{"compound": "fcc aluminium", "system": "Co at a substitutional site", "method": "GGA-PBEsol", "remark": "this method missed its lab check", "diagonal component of the isotropic elastic dipole tensor, P_11 = P_22 = P_33 (positive for lattice expansion) [eV]": -6.7}
{"compound": "InGaZnO4", "space_group": "P2/m", "system": "interstitial N, Ga and Zn ordered in rows, charge +1, spin 1, about Cs symmetry, nucleus: In with 6 O at 2.10 to 2.31 Å, 2.95 Å from the atom with the most spin", "method": "PBEsol on HSE06 geometries", "remark": "this charge is never the stable one; the isotropic part lacks core polarization", "A_iso(¹¹⁵In) [MHz]": 31.1, "axial hyperfine parameter b for indium-115 (with A∥ = a + 2b) [MHz]": 4.35}
{"compound": "Si (elemental silicon)", "space_group": "Fd-3m, #227", "system": "interstitial gold atom at an extrinsic-type stacking fault lying in the (111) plane, net charge +1, measured from its minimum-energy position in the bulk", "method": "HSE06 on r²SCAN geometries (VASP)", "remark": "not checked against measurements", "site energy at 1.7 Å from the fault center with 6 Si neighbors [eV]": -0.124}
{"compound": "amorphous Al2O3 with 7.2 OH/nm²", "system": "reaction SiHCl3 → SiHCl2* + Cl*, supercell area 1.11 nm², p_gas = 10 Pa", "method": "transition-state theory on optB88-vdW//r²SCAN+rVV10", "remark": "r2SCAN+rVV10 missed its lab check on sticking probabilities; a product has no bond to the surface, and might desorb; includes a surface proton's move; one patch of a glass that a learned potential made; other bonds change too; the product can fall back, so it assumes a further step that takes 1 s; the slab has a lower form; with estimated vibrations", "log₁₀ of the net reaction rate per surface site (s⁻¹) at 150 °C, side reactions ignored": -1.8, "log₁₀ of the net reaction rate per surface site (s⁻¹) at 250 °C, side reactions ignored": -4.1, "log₁₀ of the net reaction rate per surface site (s⁻¹) at 350 °C, side reactions ignored": -5.6, "log₁₀ of the net reaction rate per surface site (s⁻¹) at 450 °C, side reactions ignored": -6.7}
{"compound": "reaction SiCH3* → CH3* + Si* on Si-terminated C49-TiSi2(021) (axes a < c < b)", "method": "r²SCAN+rVV10//rev-vdW-DF2", "remark": "the same calculation in rev-vdW-DF2 missed its lab check", "reaction barrier measured from the adsorbed reactant [eV]": 1.71}
{"compound": "germanium-I", "system": "Bi-vacancy complex (Vac_Ge–Bi_Ge), total spin moment of 2 μB in the -1 charge state and 1 μB in the -2 charge state", "method": "r²SCAN", "remark": "the spin is unsure; depends on the cell's size; this method missed its lab check", "(-/2-) CTL above the VBM [eV]": 0.25, "(-/2-) CTL below the CBM [eV]": 0.19}
{"compound": "ordered Hf0.5Zr0.5O2", "space_group": "Pc, #7", "system": "O vacancy defect, 2Hf+2Zr-coordinated O site (mean 2.19 Å), net spin polarization 0 μB in the 0 charge state and 1 μB in the -1 charge state, 0 state taken in its metastable configuration", "method": "HSE", "remark": "the host also self-traps holes; such values missed their lab check", "emission FWHM at 0 K for hole capture in charge state -1 [eV]": 0.49}
{"compound": "BN (boron nitride)", "space_group": "F-43m, #216", "system": "F replacing N, defect charge +1, spin moment 1 μ_B, 1×10²⁰ defects per cm³, phonon-electron scattering not included", "method": "HSE06 (partly with r²SCAN force constants) + T-matrix and Boltzmann transport", "remark": "the same calculation in r2SCAN missed its lab check on dopants that give free carriers; the defect's scattering is probably a little low; leaves out scattering by the defect's spin or reorientation; from a small supercell, whose images affect the defect strongly; rough, as an atom is too loosely held to be harmonic; rough, as its distortion may be an artifact of one k-point", "lattice thermal conductivity at room temperature with defect scattering from force-constant changes only [W/(m·K)]": 309}
{"compound": "reaction HfCl4(g) + SiH4(g) → Hf(SiH3)Cl3(g) + HCl(g)", "method": "transition-state theory with Eckart tunneling on PBE0-D3(BJ)//ωB97X-D3(BJ)", "remark": "not checked against measurements", "log10(k_∞/cm³ molecule⁻¹ s⁻¹) at 100 °C": -37.9, "log10(k_∞/cm³ molecule⁻¹ s⁻¹) at 200 °C": -32.4, "log10(k_∞/cm³ molecule⁻¹ s⁻¹) at 300 °C": -28.8, "log10(k_∞/cm³ molecule⁻¹ s⁻¹) at 400 °C": -26.2}
{"compound": "single Zn adatom on a pseudomorphic Zn monolayer on Cu(100)", "method": "transition-state theory on PBEsol with r²SCAN+rVV10's prefactor", "remark": "not checked against measurements; the added element's arrangement is assumed; the prefactor is assumed, and may be tenfold off; only a scale, as the barrier is under 3 kT", "surface exchange rate per path for the adatom at 400 °C [s⁻¹]": 2.6e+11}
{"compound": "cubic yttrium sesquioxide", "system": "O-O pair (O_i–O_i), lowest-energy configuration for each charge state", "method": "HSE", "remark": "the supercell may bias an open shell's anisotropy; not checked against measurements", "(dE_f/dε_∥)_min over orientations, (001) biaxial strain, tension positive, q = +1, E_F = E_VBM [meV/%]": -209, "(dE_f/dε_∥)_max over orientations, (001) biaxial strain, tension positive, q = +1, E_F = E_VBM [meV/%]": -134, "strain sensitivity of the defect formation energy under [110] uniaxial tensile stress, signed minimum over orientations (q = +1, Fermi level at VBM) [meV/%]": -147, "strain coefficient of the formation energy (tension positive) for uniaxial loading along [110] with free lateral relaxation, most positive over orientations, charge +1, Fermi level at E_V [meV/%]": -11}
{"compound": "non-crystalline In–Ga–Zn oxide with [In]:[Ga]:[Zn] = 3:1:2", "system": "O atom (neighbours Ga at 1.86 Å (which has 4 O), Zn at 2.00 Å (4 O), In at 2.23 Å (5 O); H at 2.20 Å; 2.2 Å from the defect) at interstitial H (charge 0; as H on metal; nearest metals Zn at 1.7 Å, Zn at 1.9 Å, In at 2.7 Å, Ga at 3.1 Å and In at 3.3 Å)", "method": "LAK on r²SCAN geometries", "remark": "a learned potential made the glass; the structure isn't a minimum in HSE06; this form is never the stable one in HSE06", "spin-up minus spin-down s-electron count in the atomic PAW sphere [electrons]": 0.009, "p contribution to the atom's net spin in its projector augmented-wave (PAW) sphere [electrons]": 0.183}
{"compound": "rutile tin(IV) oxide", "space_group": "P4_2/mnm, #136", "system": "B replacing Sn, orientationally averaged, 1×10²⁰ cm⁻³ defects in the -1 charge state, B displaced on relaxation into an interstitial–vacancy-like pair, without phonon–carrier scattering", "method": "r²SCAN + T-matrix and Boltzmann transport", "remark": "this method missed its lab check on dopants that give free carriers; the defect's scattering is probably a little low", "lattice thermal conductivity (LTC) at T = 200 K [W/(m·K)]": 38.1, "lattice thermal conductivity (LTC) at T = 400 K [W/(m·K)]": 21.6, "lattice thermal conductivity (LTC) at T = 600 K [W/(m·K)]": 15.4}
{"compound": "pristine Ru(0001)", "system": "tetrakis(dimethylamido)hafnium adsorbed on a full inhibitor layer of acetic acid (bound by AcOH → C2H3O2* + ½ H2; 7.6 per nm²), cell footprint 1.57 nm²", "method": "r²SCAN+rVV10", "remark": "not checked against measurements", "energy of molecular adsorption, with negative values meaning bound [eV]": -0.59}
{"compound": "decomposition of adsorbed CCCH2CHO to adsorbed CH2CHO and adsorbed C2 on the W(110) surface", "method": "rev-vdW-DF2", "carbon–carbon distance in the transition structure (bond being broken) [angstrom]": 2.04, "imaginary frequency of the transition state (magnitude, rigid slab) [cm⁻¹]": 289, "net Bader charge on the adsorbate in the activated complex [e]": -2.28, "ZPE difference between transition state and initial state [eV]": -0.08}
{"compound": "non-crystalline In–Ga–Zn oxide with [In]:[Ga]:[Zn] = 1:3:6", "system": "O atom (bonded to 1 Ga and 3 Zn; 3.02 Å from the defect) at an O vacancy (charge +2; the missing O was bonded to 2 Ga and 2 Zn; nearest metals Zn at 2.4 Å, Ga at 2.4 Å, Zn at 2.5 Å, Ga at 3.0 Å and Zn at 3.1 Å)", "method": "HSE06 on r²SCAN geometries", "remark": "such values missed their lab check; a learned potential made the glass", "¹⁷O quadrupole coupling C_Q (eQV_zz/h) [MHz]": -3.12}
{"compound": "Zr-doped SrTiO3 perovskite (1 Zr replacing Ti per 8 f.u.)", "system": "stress-free, space group R3, pseudocubic axes a ≤ b ≤ c", "method": "r²SCAN+rVV10", "remark": "this method missed its lab check; the cell is polar, so this may be a frozen ferroelectric's response; omits the quantum motion that keeps real SrTiO3 non-polar", "soft-mode wavenumber along a [cm⁻¹]": 61, "b-axis soft-mode frequency [cm⁻¹]": 61, "soft-mode frequency ω_s in the c direction [cm⁻¹]": 61, "soft-mode share of the a-axis lattice permittivity": 0.10, "ratio of the soft-mode dielectric strength to the ionic permittivity along b": 0.10, "proportion of the ionic dielectric response along c arising from the soft phonon": 0.10}
{"compound": "F_O defect in a-In-Ga-Zn-O with a cation ratio of In:Ga:Zn = 1:1:4", "system": "O site, d(Ga–O) = 1.85, 1.85 Å and d(Zn–O) = 1.92 Å in the defect-free cell", "method": "HSE06 (relaxed in HSE06)", "remark": "a learned potential made the glass; not checked against measurements; one site in one model; the ion has left its site, so it's more like an interstitial near a neutral vacancy; includes a lasting rearrangement of the glass", "(+/-) CTL below the CBM [eV]": -0.50}
{"compound": "aqueous Ge(SiH3)(OH)2-SiH3 + F⁻ reaction (Ge–Si cleavage, SiGe cluster model)", "system": "1 further explicit water, etchant at 1 mol/L, an alternative to the lowest path found, associative path", "method": "ωB97M-V/C-PCM//B3LYP-D4", "remark": "this method missed its lab check; with so few waters the separated reactants lie too high, so the etchant seems too reactive; ωB97M-V's barriers for Ge and SiGe are far above those from measured etch rates", "activation free energy at 25 °C (largest rise from the reactants or any earlier minimum) [kJ/mol]": 101.7}
{"compound": "beta-Ga2O3", "space_group": "C2/m", "system": "Au on Ga's site, octahedral Ga site, charge +2, no free-carrier scattering, 1e20 defects/cm³", "method": "r²SCAN + T-matrix and Boltzmann transport", "remark": "this method missed its lab check on dopants that give free carriers; the defect's scattering is probably a little low; the longest shear waves are probably too slow", "average inverse phonon lifetime due to defects at 1 THz [ns⁻¹]": 0.57}
{"compound": "3C-carborundum", "space_group": "F-43m, #216", "system": "Pt replacing C", "method": "DD-RSH-CAM", "remark": "spin-orbit coupling matters here, and is left out; less sure for a partly filled d or f shell; a charge may not be stable", "(2+/+) CTL above the VBM [eV]": 1.97, "(2+/+) CTL below the CBM [eV]": 0.48, "(+/0) CTL above the VBM [eV]": 2.16, "(+/0) CTL below the CBM [eV]": 0.29}
{"compound": "aq. H2O2 oxidation of SiH2(GeH3)-GeH3 (Si-Ge bond, SiGe cluster model)", "system": "3 additional explicit water molecules, 1 M etchant, stepwise oxidation", "method": "PBE0-D3(BJ)/SMD//B3LYP-D4", "remark": "this method missed its lab check; ωB97M-V's barriers for Ge and SiGe are far above those from measured etch rates", "activation free energy at 25 °C (largest rise from the reactants or any earlier minimum) [kJ/mol]": 115.1, "log10 of the pseudo-first-order Eyring rate constant per bond in s⁻¹ at 25 °C and 1 mol/L etchant": -7.4}
{"compound": "clean Si0.5Ge0.5(001)-(2×1), coherently strained to the Si lattice constant (−2.0%)", "system": "reaction As (adatom) + Si (top layer) → As (top layer) + Si (adatom) (an adatom's exchange into the top layer), cell cross-section 2.36 nm² parallel to the surface", "method": "RPBE//r²SCAN+rVV10", "remark": "not checked against measurements; one random arrangement of the alloy", "reaction barrier [eV]": 0.93, "activation energy for the back reaction [eV]": 0.79}
{"compound": "the gas-phase dissociative electron attachment e⁻ + SnI → Sn + I⁻", "method": "CCSD(T)//ωB97X-D3(BJ)", "remark": "not checked against measurements; an atom's spin-orbit lowering may be too small", "thermochemical threshold E_th(0 K) [eV]": -0.27}